{"formula": "ordered Ga0.875Al0.125As", "sg": "F-43m, #216", "case": "rhodium incorporated on the aluminum sublattice, alloy with ordered site occupancies", "xc": "r2SCAN meta-GGA", "remark": "this charge state isn't settled", "d_min(Rh–As), q = 0 [angstrom]": 2.37, "Rh displacement from the ideal lattice site, charge state 0 [angstrom]": 0.10, "d_min(Rh–As), q = -1 [angstrom]": 2.36, "Rh displacement from the ideal lattice site, charge state -1 [angstrom]": 0.09}